| crystal | symmetry | system | functional | remark | result |
|---|---|---|---|---|---|
| ZnSiN2 | P3m1 | (11-20) surface, 9.1 Å film | PW91 | doubtful: it includes the strain energy of another functional's geometry | surface formation energy 1.04 J/m² |
| ZrPtSi2 | Pmn21 | (100) surface, 8.1 Å film | GGA-PBEsol | - | work function 4.19 eV |